First-principles data

otherwise H-covered Ge(001)-2×1, reaction CH3* + H* → CH4(g) (recombinative desorption) at facing atoms of two dimer rows (Ge-CH3 and Sn-H), 2.56 nm² cell | r2SCAN+rVV10 | ZPVE correction to the activation barrier: -0.05 eV | ZPE contribution to the reaction energy, taken to the separated products: 0.04 eV
conversion of adsorbed Ru(C2H5)Cl(CO)3 and adsorbed hydrogen into adsorbed RuCl(CO)3 and adsorbed C2H6 on Al/Ru-terminated RuAl(110) | harmonic transition-state theory on RPBE//rev-vdW-DF2 (remark: a ligand is bound by another atom than usual) | log10 of the forward rate constant in s⁻¹ at 200 °C, per site at unit coverages: -4.2 | log10 of the forward rate constant in s⁻¹ at 300 °C, per site at unit coverages: -0.8 | log10 of the forward rate constant in s⁻¹ at 400 °C, per site at unit coverages: 1.6
SrF2 bulk (space group Fm-3m), etch reaction SrF2(s) + 2 NH3(g) → Sr(NH2)2(g) + 2 HF(g) | r2SCAN+rVV10 | ΔE_rxn per atom removed (overall reaction): 8.02 eV
Al7BN8 (space group Cm), interstitial K, an ordered alloy, in the growth that favours it most, with chemical potentials relative to the elements of 0 eV for K | r2SCAN with HSE06 band edges (remark: a lower state may be missing; not checked against measurements) | formation energy (charge +1, Fermi level at VBM): 2.92 eV | formation energy for E_F in the middle of the band gap: 5.46 eV
the reaction Hf(NH)Cl4* → Hf(HCl)NCl3* on Hf/N-terminated HfN(100) | r2SCAN+rVV10//rev-vdW-DF2 (remark: this method puts whole depositions too far uphill) | reaction energy at infinite separation of the adsorbed species: 2.44 eV
rhombohedral LaAlO3 (space group R-3c), (N_O + Vac_La) complex, lowest-energy configuration for each charge state | DD-r2SCAN (remark: its two charges lie on unlike sites or axes; not checked against measurements) | trap level E_t − E_v (+/2+): 1.61 eV
reaction MoH2Cp2(g) + 2 SiH3CH3(g) → MoSi2(s) + CpH(g) + 7/2 C2H2(g) + 11/2 H2(g) | r2SCAN+rVV10//rev-vdW-DF2 (remark: this method missed its lab check, putting depositions too far uphill) | ΔE_elec of reaction: 8.41 eV | Δ_rG at 200 °C, p_i = 1 bar for every gas: 3.21 eV | Δ_rG at 300 °C, p_i = 1 bar for every gas: 2.27 eV | Δ_rG at 400 °C, p_i = 1 bar for every gas: 1.33 eV
amorphous phase of In-Ga-Zn-O with 4:1:1 cation stoichiometry, O atom (bonded to 1 In, 1 Ga and 1 Zn; 3.79 Å from the defect) at interstitial H (charge -1; as a hydroxyl; nearest metals Ga at 2.4 Å, In at 2.7 Å, In at 2.7 Å, In at 2.9 Å and In at 3.1 Å) | HSE06 on r2SCAN geometries (remark: such values missed their lab check; a learned potential made the glass; metals trap two of the electrons, and in HSE06 such forms are almost never as stable as charge +1; includes a lasting rearrangement of the glass) | ¹⁷O quadrupole coupling C_Q (eQV_zz/h): 5.32 MHz